Crystal	Symmetry	System	experiment	Method	Remark	Result
S2Ti	P-3m1	-	formation enthalpy -400.8 kJ/mol (298.15 K)	PET-OMat-S (machine-learned potential)	doubtful: it includes the strain energy of another functional's geometry	formation energy -1.26 eV per atom
Ge2PdPt	P21/m	(010) surface plane, 3.6 Å thick film	-	DFT-PBE	doubtful: it includes the strain energy of another functional's geometry	surface energy 0.72 J/m²
diamond cubic Si	Fd-3m	(111) surface, 12.6 Å film, hydrogen-capped	-	HSEsol	-	electron affinity 3.60 eV
N2ScY	C2/m	-	-	MACE-MPA-0 (machine-learned potential)	-	volume 13.2 Å³ per atom